{"compound": "single niobium adatom at an A-type step, with its square microfacet, on Ru(0001)", "method": "GGA-PBEsol", "step attachment energy at the ascending step edge, relative to the terrace (negative if bound to the step) [eV]": -1.200}
{"compound": "otherwise clean AlAs(110)", "system": "reaction H* + H* → H2(g) (recombinative desorption) at two top atoms that face each other across a trough (Al-H and As-H), computational cell spanning 1.36 nm^2", "method": "HSE06-D3(BJ)//r2SCAN+rVV10", "remark": "not checked against measurements", "ΔE_rxn (to separated products) [eV]": -0.12, "energy of reaction to the adsorbed products, without desorption [eV]": -0.28, "desorption energy E_des of the gaseous product [eV]": 0.15}
{"compound": "amorphous In-Ga-Zn-O (In:Ga:Zn = 5:1:6)", "system": "O atom (bonded to 1 In and 2 Zn; 3.97 Å from the defect) at interstitial H (charge +1; as a hydroxyl; nearest metals In at 2.4 Å, Zn at 2.5 Å, In at 2.6 Å, In at 2.7 Å and In at 3.0 Å)", "method": "LAK on r2SCAN geometries", "remark": "such values missed their lab check; a learned potential made the glass", "¹⁷O QCC (C_Q) [MHz]": -3.00}
{"compound": "amorphous In-Ga-Zn oxide (In:Ga:Zn = 4:1:1)", "system": "O atom (bonded to 1 In, 1 Ga and 2 Zn; 2.78 Å from the defect) at interstitial H (charge -1; as H on metal; nearest metals Zn at 1.6 Å, In at 1.9 Å, Ga at 2.8 Å, In at 2.9 Å and Ga at 3.0 Å)", "method": "r²SCAN", "remark": "not checked against measurements; a learned potential made the glass; usually not the lowest form at this charge; includes a lasting rearrangement of the glass; without the cell's charged background, about 0.2 eV higher per unit of positive charge; with the core hole its sign may differ", "initial-state chemical shift of the O 1s binding energy from its mean in the defect-free film [eV]": 0.44, "O 1s BE shift (initial state only, same atom, defective minus pristine) [eV]": -0.24}
{"compound": "bare molybdenum (110) substrate", "system": "band of the rock of CH3 bonded to C (mixed with the twist of CH2 bonded to C and Zn; the highest in wavenumber of 5 such; one mode per cell) at the reacting site after the step ZnEt2 → ZnEt* + Et*, slab model with a cell area of 1.1 nm²", "method": "GGA-PBEsol", "remark": "not checked against measurements; the product may have lower forms", "infrared intensity per cell for polarization perpendicular to the surface [km/mol]": 0.0}
{"compound": "O vacancy with added 2 H near the interface of SiO2 on Si(001) (model 2)", "system": "located in Si, interface 1 at a distance of 0.8 Å", "method": "TASK", "remark": "one site in one model; shallow levels aren't counted", "stable charge state throughout the Si band gap [e]": 0.00}
{"compound": "ZrSi2 (zirconium disilicide)", "space_group": "Cmcm, No. 63", "system": "Bi at the Zr position, chemical potentials bounded by the elemental phases or spontaneous vacancy formation, competing compounds not considered", "method": "r²SCAN", "remark": "not checked against measurements", "solution energy of Bi under Zr-rich conditions, relative to bulk Bi [eV]": 5.49, "solution energy of Bi under Si-rich conditions, relative to bulk Bi [eV]": 3.90}
{"compound": "vapor-phase ligand metathesis of W(CH3)F5 with Al(CH3)3 giving W(CH3)2F4 and Al(CH3)2F", "method": "PW6B95-D3(BJ)//ωB97X-D3(BJ)", "remark": "not checked against measurements", "ΔH_rxn at 298 K [kJ/mol]": -82.5}
{"compound": "C", "space_group": "Fd-3m", "system": "interstitial C, charge -1, D2 but nearly D2d symmetry", "method": "r²SCAN", "smallest bond length r(C–C) in the defect center [Å]": 1.292, "total spin magnetic moment [μ_B]": 1}
{"compound": "TiN (titanium mononitride)", "space_group": "Fm-3m, No. 225", "system": "ordered alloy with Ta substituting for 1 of 8 Ti atoms, neutral Ti7TaN8 cell of symmetry Fm-3m, in tension along [100], other stresses relaxed", "method": "r²SCAN", "transverse strain along [010] at 1% tensile strain [%]": -0.2, "transverse strain along [010] at 2.5% tensile strain [%]": -0.4, "transverse strain along [010] at 5% tensile strain [%]": -0.8, "transverse strain along [010] at 7.5% tensile strain [%]": -1.1, "transverse strain along [010] at 10% tensile strain [%]": -1.5, "transverse strain along [010] at 12.5% tensile strain [%]": -1.8}
{"compound": "Ba- and Ta-codoped o-HfO2 (Pca2₁), Ba at 6.25% and Ta at 12.5% of the cation sublattice", "system": "fully relaxed, single Hf26Ta4Ba2O64 SQS", "method": "r²SCAN", "remark": "not checked against measurements", "lattice parameter a [Å]": 5.291, "lattice constant b [Å]": 5.076, "unit-cell dimension along the c axis [Å]": 5.087}
{"compound": "amorphous GaZnO_x (Ga/Zn = 1/1)", "system": "O atom (bonded to 1 Ga and 2 Zn at 1.84 to 1.96 Å) (the lower in coupling of 2 such), defect-free, melt-quenched sample 5", "method": "HSE06 on r2SCAN geometries", "remark": "such values missed their lab check; a learned potential made the glass", "¹⁷O QCC (C_Q) [MHz]": 5.03}
{"compound": "amorphous InGaO_x (In/Ga = 1/5)", "system": "O atom (bonded to 3 Ga; 3.15 Å from the defect) at an O vacancy (charge +2; the missing O was bonded to 1 In and 2 Ga; nearest metals In at 2.3 Å, Ga at 2.5 Å, Ga at 2.9 Å, Ga at 3.1 Å and Ga at 3.3 Å)", "method": "HSE06 on r2SCAN geometries", "remark": "such values missed their lab check; a learned potential made the glass; includes a lasting rearrangement of the glass", "¹⁷O QCC (C_Q) [MHz]": 6.31}
{"compound": "Si vacancy close to the SiO2/strained Si0.75Ge0.25(001) interface (in-plane lattice constant of Si)", "system": "depth in Si0.75Ge0.25 = 0.9 Å relative to interface 1, first-shell neighbours 2×O, 2×Si", "method": "HISS", "remark": "one site in one model; the defect moves or rebonds away from this site; includes a wider rearrangement of the stack; its rebonding leaves an atom further out short of a bond; not converged with the cell's size; the same calculation in HSE06 missed its lab check", "U_eff (q = -1) [eV]": 0.46}
{"compound": "wurtzite GaN", "space_group": "P63mc", "system": "Be on Ga's site next to Ge on Ga's site, charge 0, atom: Ge with 4 N at 1.86 to 1.91 Å, part of the defect", "method": "r2SCAN ΔSCF", "remark": "such values missed their lab check", "Ge 2p binding energy minus that of germanium substituting for gallium in charge state +1 [eV]": -0.50, "initial-state contribution to the Ge 2p core-level shift relative to substitutional Ge on the Ga site in charge state +1 [eV]": -0.51, "final-state relaxation contribution to the Ge 2p BE shift (reference: Ge on the Ga sublattice at charge +1) [eV]": 0.01}
{"compound": "the reaction MoOCl4* → MoCl4* + O* on Si-terminated tetragonal MoSi2(112) precovered with 5.6 I per nm²", "system": "1.24 nm² cell", "method": "r2SCAN+rVV10//rev-vdW-DF2", "remark": "the same calculation in rev-vdW-DF2 missed its lab check on clean surfaces' barriers; the surface itself rearranges; the layer rearranges into a higher form than its reference, and a lower one may exist; the barrier may be too high, as the path starts above the reactants' lowest state; the search may have missed a lower arrangement of the layer", "reaction barrier measured from the adsorbed reactant [eV]": 1.82}